DFT results

Formula & Space group & Theory & γ$_{surf}$ [J m⁻²] \\
\hline
CaZn$_{10}$In(210) surface & I4$_1$/amd & r2SCAN & 0.8 \\